DFT results

1. Ba2Ni2In in R-3m, at 4 GPa: HSE calculated VBM–CBM gap 0.0 eV
2. Y$_2$Ni$_4$SnSi$_3$ in Amm2, no. 38: PET-OMat-S (machine-learned potential) incompressibility 123 GPa
3. Hf5TiIn2 in C222: r²SCAN frequency of the highest optical mode at Γ in the computed cell 218.7 cm^-1, excess enthalpy over a mechanical mixture of I4/mmm Ti$_3$In and I4/mmm Hf$_3$In 15.50 meV per atom
4. LaLuS$_2$ in P4/mmm, no. 123: MACE-MPA-0 (machine-learned potential) (remark: without LO-TO splitting) ω$_{max}$(Γ) 286 cm^-1